{"compound": "orthorhombic ordered Hf0.5Zr0.25Ti0.25O2", "space_group": "Pmm2", "method": "DFT-PBE", "distance from titanium to the furthest atom in its first coordination sphere [Å]": 1.990}
{"compound": "orthorhombic Mo2Ti", "space_group": "Fmmm", "system": "+2% uniaxial strain along [010]", "method": "DFT-PBE", "distance from titanium to the furthest atom in its first coordination sphere [Å]": 2.810, "average lateral strain [%]": -0.582}
{"compound": "monoclinic Ti2SnO6", "space_group": "C2", "system": "+0.5% biaxial strain in the (001) plane", "method": "DFT-PBEsol", "distance from titanium to the furthest atom in its first coordination sphere [Å]": 1.815, "lattice strain perpendicular to the (001) planes [%]": 0.092}
{"compound": "orthorhombic ordered Zr0.5Ti0.5Si", "space_group": "Pmm2", "system": "at 10 GPa", "method": "DFT-PBE", "remark": "doubtful", "distance from titanium to the furthest atom in its first coordination sphere [Å]": 2.870}